When H2O adsorbed on a full inhibitor layer of butanethiol (bound by BuSH + OH* → C4H9S* + H2O; 3.3 per nm²) on a-HfO₂ with an OH site density of 6.7 sites/nm² (1.19 nm² cell) is calculated with r2SCAN+rVV10 (remark: one patch of a glass that a learned potential made), the shortest distance from the molecule's O to the surface's Hf is 2.41 Å, the shortest distance from the molecule's H to the surface's O is 2.26 Å and the net QTAIM (Bader) charge of the adsorbed species is 0.02 e.